Calculated properties

formula  space group  functional  bulk resistivity at room temperature [uOhm cm]
HfGeSe  P4/nmm  PBEsol+SOC  26.0
ordered Sc1.5In0.5N  P63/mmc  r2SCAN  18.0
Sc4Ir7Si6  Im-3m  PBEsol+SOC  62.0
Nd5Sb3  P63/mcm  r2SCAN  71.0
intermetallic Ni3Pt  Pmmm  PBEsol  3.6
strontium calcium indium nitride Sr2Ca2In2N  I41/amd  r2SCAN  58.0
LaRh2Zn4  P42/mnm  r2SCAN  20.0
CrB-type SrSi  -  r2SCAN  42.0
ordered NiGe0.5Si0.5  P21/m  r2SCAN  10.0
B2 ScAl  Pm-3m  r2SCAN  15.0
CaCu5-type YFe5  P6/mmm  PBEsol  17.0
intermetallic Ir3Cu  R-3m  r2SCAN  6.7